First-principles data

With r²SCAN, we obtain for Al substituting for Ir at the metastable form of the coincidence interface of IrAl(110) with O-terminated α-quartz SiO2(0001) (1.27 nm² per antisite atom, 10:6 surface unit cells, rotation angle 0°, misfit strains of 1.4% and -0.6% taken up by SiO2) (remark: not checked against measurements; an idealized interface, with no sites tried inside the SiO2; the partner has distorted; the clean interface may be only metastable; the host has moments that may be an artifact) an E_seg at the most stable segregation site, relative to a substitutional site in bulk IrAl (negative if bound) of -5.53 eV. Calculations on the Y–Pt pair (neutral atoms, isolated) (lowest electronic state found, unrestricted calculation) with scalar-relativistic CCSD(T) (remark: unlike r2SCAN's) yield a number of unpaired electrons (n_α − n_β) at r = 0.4 Å of 1 and a number of unpaired electrons (n_α − n_β) at r = 0.8 Å of 1. With HSE06 on r²SCAN geometries, we obtain for an O atom (bonded to 1 In, 2 Ga and 1 Zn; 2.72 Å from the defect) at interstitial H (charge +1; as a hydroxyl; nearest metals Zn at 2.5 Å, In at 2.6 Å, Ga at 2.9 Å, Zn at 2.9 Å and Zn at 3.1 Å) in amorphous InGaZnO4 (cooled at 3 K/ps) (remark: such values missed their lab check; a learned potential made the glass; includes a lasting rearrangement of the glass) a ¹⁷O C_Q of -4.58 MHz. Calculations on La-doped, O-deficient tetragonal HfO2 (P42/nmc) with La on 6.25% of cation sites and compensating vacancies on 1.56% of O sites (epitaxial constraint: polar phase (111), biaxial strain -3%, orientation of lowest energy for this phase, 1 SQS, Hf30La2O63) with HSE06 on r²SCAN+rVV10 geometries (remark: not checked against measurements; the tetragonal cell is distorted, and is tetragonal only on average) yield a computed E_g (counting any defect levels) of 5.91 eV. Calculations on an O atom (bonded to 3 In and 1 Zn; 2.97 Å from the defect) at an O vacancy (charge +2; the missing O was bonded to 3 In and 2 Zn; nearest metals Zn at 2.2 Å, In at 2.4 Å, In at 2.4 Å, Zn at 2.4 Å and In at 2.6 Å) in amorphous oxide of In and Zn in the atomic ratio 1:2 with r²SCAN (remark: not checked against measurements; a learned potential made the glass; without the cell's charged background, about 0.2 eV higher per unit of positive charge; with the core hole its sign may differ) yield an initial-state O 1s binding energy relative to the average for oxygen in the defect-free film of 0.82 eV and an initial-state ΔBE(O 1s) vs. the same atom without the defect of 0.44 eV. Calculations on Pt on Si's site in diamond cubic Si in Fd-3m (charge -1, spin 1/2, about C1 symmetry) with HSE06 (remark: not the lowest state that a search found; the ground state is unsure) yield an integrated spin density summed over all Pt sites of 0.24 electrons and an integrated spin density summed over all Si sites of 0.76 electrons. With ωB97M-V//ωB97X-D3(BJ), we obtain for the gas-phase abstraction Ru(EtCp)(dmpd) + CH3 → Ru(cyclo[C(CH2CH2)CHCHCHCH])(dmpd) + CH4 (dmpd: 2,4-dimethylpentadienyl) (remark: this method missed its lab check on transition metals' reaction enthalpies) an enthalpy of reaction at 298 K of 31.4 kJ mol⁻¹, a reaction Gibbs free energy (T = 100 °C, p = 1 bar) of 36.3 kJ mol⁻¹, a reaction Gibbs free energy (T = 200 °C, p = 1 bar) of 37.7 kJ mol⁻¹, a reaction Gibbs free energy (T = 300 °C, p = 1 bar) of 39.1 kJ mol⁻¹ and a reaction Gibbs free energy (T = 400 °C, p = 1 bar) of 40.6 kJ mol⁻¹. Calculations on the reaction Si-O + HCl → Si-Cl + H-O of one molecule with one Si-O bond in PSG with a 1:8 P:Si atomic ratio (modeled as Si32P4O74) (lowest identified by screening such bonds) with r²SCAN+rVV10 (remark: this method missed its lab check on reaction energies; the glass is a bond-switching model) yield an energy of the product minus that of the free molecule plus the empty glass of -0.27 eV.